Computed values

- monoclinic InMoO₄F (C2/m, monoclinic), electrons: r2SCAN + spin-orbit coupling Seebeck coefficient at 900 K (doping 1e+18 per cm³) -776 μV/K, Seebeck coefficient at 900 K (doping 1e+19 per cm³) -578 μV/K, Seebeck coefficient at 900 K (doping 1e+20 per cm³) -379 μV/K, Seebeck coefficient at 900 K (doping 1e+21 per cm³) -177 μV/K
- tetragonal Mg₂SnGeP₄ (I4̄, tetragonal), electrons: HSE06 + spin-orbit coupling Seebeck coefficient at 900 K (doping 1e+18 per cm³) -708 μV/K, Seebeck coefficient at 900 K (doping 1e+19 per cm³) -510 μV/K, Seebeck coefficient at 900 K (doping 1e+20 per cm³) -317 μV/K, Seebeck coefficient at 900 K (doping 1e+21 per cm³) -151 μV/K
- 15R-SiC (R3m), electrons: HSE06 + spin-orbit coupling Seebeck coefficient at 900 K (doping 1e+18 per cm³) -613 μV/K, Seebeck coefficient at 900 K (doping 1e+19 per cm³) -416 μV/K, Seebeck coefficient at 900 K (doping 1e+20 per cm³) -225 μV/K, Seebeck coefficient at 900 K (doping 1e+21 per cm³) -78 μV/K
- trigonal KLaFe(CN)₆ (potassium lanthanum ferrocyanide) (P3̄1c, trigonal), electrons: r2SCAN + spin-orbit coupling (remark: The electrons are so heavy that they may hop rather than move in bands, which the calculation assumes) Seebeck coefficient at 900 K (doping 1e+18 per cm³) -923 μV/K, Seebeck coefficient at 900 K (doping 1e+19 per cm³) -726 μV/K, Seebeck coefficient at 900 K (doping 1e+20 per cm³) -527 μV/K, Seebeck coefficient at 900 K (doping 1e+21 per cm³) -329 μV/K
- tetragonal RhIn₃ (P4₂/mnm, tetragonal), electrons: HSE06 + spin-orbit coupling Seebeck coefficient at 900 K (doping 1e+18 per cm³) -10 μV/K, Seebeck coefficient at 900 K (doping 1e+19 per cm³) -10 μV/K, Seebeck coefficient at 900 K (doping 1e+20 per cm³) -10 μV/K, Seebeck coefficient at 900 K (doping 1e+21 per cm³) -13 μV/K
- monoclinic WO₂(SeO₃) (Cc, monoclinic), holes: r2SCAN + spin-orbit coupling Seebeck coefficient at 900 K (doping 1e+18 per cm³) 777 μV/K, Seebeck coefficient at 900 K (doping 1e+19 per cm³) 578 μV/K, Seebeck coefficient at 900 K (doping 1e+20 per cm³) 380 μV/K, Seebeck coefficient at 900 K (doping 1e+21 per cm³) 185 μV/K
- monoclinic AlNbO4 (C2/m), holes: r2SCAN + spin-orbit coupling (remark: The holes are so heavy that they may hop rather than move in bands, which the calculation assumes) Seebeck coefficient at 900 K (doping 1e+18 per cm³) 886 μV/K, Seebeck coefficient at 900 K (doping 1e+19 per cm³) 688 μV/K, Seebeck coefficient at 900 K (doping 1e+20 per cm³) 489 μV/K, Seebeck coefficient at 900 K (doping 1e+21 per cm³) 291 μV/K
- orthorhombic dicalcium silicide (Pnma, orthorhombic), electrons: r2SCAN + spin-orbit coupling (remark: The undoped crystal's own electrons and holes change the coefficient by 10 μV/K or more up to 10¹⁸ per cm³ at 600 K and up to 10¹⁹ at 900 K, and the second set's often at heavier doping and lower temperature too. Those values hang on the gap, and on giving electrons and holes the same relaxation time. r2SCAN usually makes a gap too narrow. HSE06 gives these bands a gap of 0.71 eV) Seebeck coefficient at 900 K (doping 1e+18 per cm³) -232 μV/K, Seebeck coefficient at 900 K (doping 1e+19 per cm³) -356 μV/K, Seebeck coefficient at 900 K (doping 1e+20 per cm³) -224 μV/K, Seebeck coefficient at 900 K (doping 1e+21 per cm³) -106 μV/K
- beta-quartz silicon(IV) oxide, holes: r2SCAN + spin-orbit coupling Seebeck coefficient at 900 K (doping 1e+18 per cm³) 877 μV/K, Seebeck coefficient at 900 K (doping 1e+19 per cm³) 679 μV/K, Seebeck coefficient at 900 K (doping 1e+20 per cm³) 480 μV/K, Seebeck coefficient at 900 K (doping 1e+21 per cm³) 281 μV/K
- brownmillerite Sr₂In₂O₅, holes: r2SCAN + spin-orbit coupling Seebeck coefficient at 900 K (doping 1e+18 per cm³) 632 μV/K, Seebeck coefficient at 900 K (doping 1e+19 per cm³) 433 μV/K, Seebeck coefficient at 900 K (doping 1e+20 per cm³) 235 μV/K, Seebeck coefficient at 900 K (doping 1e+21 per cm³) 57 μV/K
- monoclinic Cs₃HSe₂O₈ (C2/m, monoclinic), electrons: r2SCAN + spin-orbit coupling Seebeck coefficient at 900 K (doping 1e+18 per cm³) -564 μV/K, Seebeck coefficient at 900 K (doping 1e+19 per cm³) -367 μV/K, Seebeck coefficient at 900 K (doping 1e+20 per cm³) -180 μV/K, Seebeck coefficient at 900 K (doping 1e+21 per cm³) -46 μV/K
- tetragonal Cs₃PdH₅ (P4/mbm, tetragonal), holes: HSE06 + spin-orbit coupling Seebeck coefficient at 900 K (doping 1e+18 per cm³) 605 μV/K, Seebeck coefficient at 900 K (doping 1e+19 per cm³) 408 μV/K, Seebeck coefficient at 900 K (doping 1e+20 per cm³) 219 μV/K, Seebeck coefficient at 900 K (doping 1e+21 per cm³) 81 μV/K
- rhombohedral BaSb₂B₂O₇ (R32, rhombohedral), holes: r2SCAN + spin-orbit coupling Seebeck coefficient at 900 K (doping 1e+18 per cm³) 666 μV/K, Seebeck coefficient at 900 K (doping 1e+19 per cm³) 468 μV/K, Seebeck coefficient at 900 K (doping 1e+20 per cm³) 273 μV/K, Seebeck coefficient at 900 K (doping 1e+21 per cm³) 98 μV/K
- cubic titanium diphosphate (Pa3̄, cubic), electrons: HSE06 + spin-orbit coupling Seebeck coefficient at 900 K (doping 1e+18 per cm³) -770 μV/K, Seebeck coefficient at 900 K (doping 1e+19 per cm³) -572 μV/K, Seebeck coefficient at 900 K (doping 1e+20 per cm³) -374 μV/K, Seebeck coefficient at 900 K (doping 1e+21 per cm³) -180 μV/K
- monoclinic KLaGeS₄ (P2₁, monoclinic), electrons: HSE06 + spin-orbit coupling Seebeck coefficient at 900 K (doping 1e+18 per cm³) -682 μV/K, Seebeck coefficient at 900 K (doping 1e+19 per cm³) -484 μV/K, Seebeck coefficient at 900 K (doping 1e+20 per cm³) -288 μV/K, Seebeck coefficient at 900 K (doping 1e+21 per cm³) -105 μV/K
- YCoO3 (Pnma), holes: r2SCAN+U + spin-orbit coupling (remark: The holes are so heavy that they may hop rather than move in bands, which the calculation assumes) Seebeck coefficient at 900 K (doping 1e+18 per cm³) 923 μV/K, Seebeck coefficient at 900 K (doping 1e+19 per cm³) 727 μV/K, Seebeck coefficient at 900 K (doping 1e+20 per cm³) 528 μV/K, Seebeck coefficient at 900 K (doping 1e+21 per cm³) 330 μV/K
- high-temperature barium metagermanate, holes: r2SCAN + spin-orbit coupling (remark: The holes are so heavy that they may hop rather than move in bands, which the calculation assumes) Seebeck coefficient at 900 K (doping 1e+18 per cm³) 880 μV/K, Seebeck coefficient at 900 K (doping 1e+19 per cm³) 682 μV/K, Seebeck coefficient at 900 K (doping 1e+20 per cm³) 483 μV/K, Seebeck coefficient at 900 K (doping 1e+21 per cm³) 285 μV/K
- orthorhombic MgB₂C₂ (Pnnm, orthorhombic), electrons: HSE06 + spin-orbit coupling Seebeck coefficient at 900 K (doping 1e+18 per cm³) -749 μV/K, Seebeck coefficient at 900 K (doping 1e+19 per cm³) -551 μV/K, Seebeck coefficient at 900 K (doping 1e+20 per cm³) -356 μV/K, Seebeck coefficient at 900 K (doping 1e+21 per cm³) -182 μV/K
- triclinic Bi₃TaO₇ (P1̄, triclinic), electrons: r2SCAN + spin-orbit coupling Seebeck coefficient at 900 K (doping 1e+18 per cm³) -756 μV/K, Seebeck coefficient at 900 K (doping 1e+19 per cm³) -557 μV/K, Seebeck coefficient at 900 K (doping 1e+20 per cm³) -358 μV/K, Seebeck coefficient at 900 K (doping 1e+21 per cm³) -154 μV/K
- monoclinic Li₂NiO₃ (C2/m, monoclinic), holes: r2SCAN+U + spin-orbit coupling Seebeck coefficient at 900 K (doping 1e+18 per cm³) 843 μV/K, Seebeck coefficient at 900 K (doping 1e+19 per cm³) 653 μV/K, Seebeck coefficient at 900 K (doping 1e+20 per cm³) 455 μV/K, Seebeck coefficient at 900 K (doping 1e+21 per cm³) 262 μV/K
- triclinic SrSi₇P₁₀ (P1, triclinic), electrons: HSE06 + spin-orbit coupling Seebeck coefficient at 900 K (doping 1e+18 per cm³) -624 μV/K, Seebeck coefficient at 900 K (doping 1e+19 per cm³) -428 μV/K, Seebeck coefficient at 900 K (doping 1e+20 per cm³) -243 μV/K, Seebeck coefficient at 900 K (doping 1e+21 per cm³) -96 μV/K
- monoclinic Cu₂CdSiSeS₃ (Cm, monoclinic), electrons: HSE06 + spin-orbit coupling Seebeck coefficient at 900 K (doping 1e+18 per cm³) -442 μV/K, Seebeck coefficient at 900 K (doping 1e+19 per cm³) -250 μV/K, Seebeck coefficient at 900 K (doping 1e+20 per cm³) -101 μV/K
- tetragonal Ag₃AsSe₄ (I4̄2m, tetragonal), holes: r2SCAN + spin-orbit coupling (remark: The undoped crystal's own electrons and holes change the coefficient by 10 μV/K or more up to 10¹⁹ per cm³ at 300 K, up to 10²⁰ at 600 K and up to 10²⁰ at 900 K, and the second set's often at heavier doping and lower temperature too. Those values, of which some even have their sign reversed, hang on the gap, and on giving electrons and holes the same relaxation time. r2SCAN usually makes a gap too narrow. HSE06 gives these bands a gap of 0.56 eV) Seebeck coefficient at 900 K (doping 1e+18 per cm³) -43 μV/K, Seebeck coefficient at 900 K (doping 1e+19 per cm³) -17 μV/K, Seebeck coefficient at 900 K (doping 1e+20 per cm³) 197 μV/K, Seebeck coefficient at 900 K (doping 1e+21 per cm³) 185 μV/K
- tetragonal NaCuTe (P4/nmm, tetragonal), holes: HSE06 + spin-orbit coupling Seebeck coefficient at 900 K (doping 1e+18 per cm³) 633 μV/K, Seebeck coefficient at 900 K (doping 1e+19 per cm³) 437 μV/K, Seebeck coefficient at 900 K (doping 1e+20 per cm³) 256 μV/K, Seebeck coefficient at 900 K (doping 1e+21 per cm³) 115 μV/K
- monoclinic Ba₂Sn₃O₈ (C2/m, monoclinic), holes: HSE06 + spin-orbit coupling Seebeck coefficient at 900 K (doping 1e+18 per cm³) 768 μV/K, Seebeck coefficient at 900 K (doping 1e+19 per cm³) 570 μV/K, Seebeck coefficient at 900 K (doping 1e+20 per cm³) 372 μV/K, Seebeck coefficient at 900 K (doping 1e+21 per cm³) 181 μV/K
- trigonal Na₂PtC₂ (P3̄m1, trigonal), electrons: r2SCAN + spin-orbit coupling (remark: The undoped crystal's own electrons and holes change the coefficient by 10 μV/K or more up to 10¹⁸ per cm³ at 300 K, up to 10¹⁹ at 600 K and up to 10²⁰ at 900 K, and the second set's often at heavier doping and lower temperature too. Those values hang on the gap, and on giving electrons and holes the same relaxation time. r2SCAN usually makes a gap too narrow. HSE06 gives these bands a gap of 0.62 eV) Seebeck coefficient at 900 K (doping 1e+18 per cm³) -44 μV/K, Seebeck coefficient at 900 K (doping 1e+19 per cm³) -61 μV/K, Seebeck coefficient at 900 K (doping 1e+20 per cm³) -125 μV/K
- orthorhombic Sr₃In₂P₄ (Pnnm, orthorhombic), holes: r2SCAN + spin-orbit coupling (remark: The undoped crystal's own electrons and holes change the coefficient by 10 μV/K or more up to 10¹⁸ per cm³ at 900 K, and the second set's often at heavier doping and lower temperature too. Those values hang on the gap, and on giving electrons and holes the same relaxation time. r2SCAN usually makes a gap too narrow. HSE06 gives these bands a gap of 1.33 eV) Seebeck coefficient at 900 K (doping 1e+18 per cm³) 606 μV/K, Seebeck coefficient at 900 K (doping 1e+19 per cm³) 444 μV/K, Seebeck coefficient at 900 K (doping 1e+20 per cm³) 256 μV/K, Seebeck coefficient at 900 K (doping 1e+21 per cm³) 106 μV/K
- LiTcO4·3H2O (P63mc), electrons: HSE06 + spin-orbit coupling (remark: The electrons are so heavy that they may hop rather than move in bands, which the calculation assumes) Seebeck coefficient at 900 K (doping 1e+18 per cm³) -904 μV/K, Seebeck coefficient at 900 K (doping 1e+19 per cm³) -706 μV/K, Seebeck coefficient at 900 K (doping 1e+20 per cm³) -507 μV/K, Seebeck coefficient at 900 K (doping 1e+21 per cm³) -307 μV/K
- tetragonal LaBiO₂Te (I4mm, tetragonal), electrons: r2SCAN + spin-orbit coupling (remark: The undoped crystal's own electrons and holes change the coefficient by 10 μV/K or more up to 10¹⁹ per cm³ at 900 K, and the second set's often at heavier doping and lower temperature too. Those values hang on the gap, and on giving electrons and holes the same relaxation time. r2SCAN usually makes a gap too narrow. HSE06 gives these bands a gap of 1.01 eV) Seebeck coefficient at 900 K (doping 1e+18 per cm³) -212 μV/K, Seebeck coefficient at 900 K (doping 1e+19 per cm³) -388 μV/K, Seebeck coefficient at 900 K (doping 1e+20 per cm³) -237 μV/K, Seebeck coefficient at 900 K (doping 1e+21 per cm³) -98 μV/K
- monoclinic Cd₂As₃I (C2/c, monoclinic), holes: HSE06 + spin-orbit coupling Seebeck coefficient at 900 K (doping 1e+18 per cm³) 705 μV/K, Seebeck coefficient at 900 K (doping 1e+19 per cm³) 508 μV/K, Seebeck coefficient at 900 K (doping 1e+20 per cm³) 315 μV/K, Seebeck coefficient at 900 K (doping 1e+21 per cm³) 137 μV/K
- orthorhombic BaMgSe₂ (Cmcm, orthorhombic), electrons: HSE06 + spin-orbit coupling Seebeck coefficient at 900 K (doping 1e+18 per cm³) -539 μV/K, Seebeck coefficient at 900 K (doping 1e+19 per cm³) -342 μV/K, Seebeck coefficient at 900 K (doping 1e+20 per cm³) -161 μV/K
- orthorhombic MgHfN₂ (Pnma, orthorhombic), holes: r2SCAN + spin-orbit coupling Seebeck coefficient at 900 K (doping 1e+18 per cm³) 588 μV/K, Seebeck coefficient at 900 K (doping 1e+19 per cm³) 390 μV/K, Seebeck coefficient at 900 K (doping 1e+20 per cm³) 204 μV/K, Seebeck coefficient at 900 K (doping 1e+21 per cm³) 82 μV/K